Simulation summary

We ran vdW-DF3-opt2 on Ag10InSn (C2/m, no. 12) and found that its average volume per atom is 18 A^3/atom. We ran GGA-PBEsol on F3Na3O3W (R3, no. 146) (uniaxial [0001] strain of +2.4%) and found that its average volume per atom is 14 A^3/atom.